## Au3In4Pd4 (Immm)
DFT (r2SCAN) results
Pd 4d projected DOS at the Fermi level (states/eV per Pd atom): 0.20
Au 5d projected DOS at the Fermi level (states/eV per Au atom): 0.060
In 5s projected DOS at the Fermi level (states/eV per In atom): 0.096
In 5p projected DOS at the Fermi level (states/eV per In atom): 0.32